DFT results

monoclinic Cu5Al (P2/m, #10), (001) surface plane, t_film = 19.0 Å by GGA-PBEsol → electronic density of states near the Fermi level (within about 0.2 eV) 0.294 states/eV per atom
A15 Zr3Sn (Pm-3n, #223) by vdW-DF-cx → electronic density of states near the Fermi level (within about 0.4 eV) 1.269 states/eV per atom
MnO (R-3m) by GGA-PBE → highest spin moment of any atom 4.043 μB; vs experimental value: ordered moment 4.7 μB (NaCl type, rhombohedrally distorted, for Mn)
Sc3B5As7P (Pm) by PET-OMat-S (machine-learned potential) → atomic volume 17.2 Å^3/atom
tetragonal Li2In5Ag (I4/mmm, #139) by r²SCAN → ΔE_f -0.19 eV/atom
orthorhombic HfZr2Ni3Al3 (Amm2, #38), (010) surface plane, t_film = 11.8 Å by GGA-PBEsol → electronic density of states near the Fermi level (within about 0.2 eV) 0.640 states/eV per atom
In4GaAlN6 (Cm) by GGA-PBEsol (remark: doubtful) → static dielectric constant 14.3
InGaAl2O6 (R32) by AM05 (remark: doubtful: it includes the strain energy of another functional's geometry) → ΔE_f -2.25 eV/atom